Computed values

The (11-20) surface plane of Ca1 In2 La1 Pt4 [P-6m2, no. 187] (thickness t = 9.2 Å) was studied in r²SCAN, where its surface energy per unit area equals 1.08 J m-2.